Computed values

crystal  space group  method  remark  top zone-centre optical mode [1/cm]
AgZn2GaS4  I-42m  r2SCAN  without LO-TO splitting  361